Simulation summary

compound & space group & system & theory & ionization potential [eV] \\
\hline
monoclinic titanium(IV) oxysulfate (TiO(SO$_4$)) & C2/c & (001) facet, outermost layer O, subsurface 3 O, from the bulk band edges & hybrid DFT (HSE06) & 10.6 \\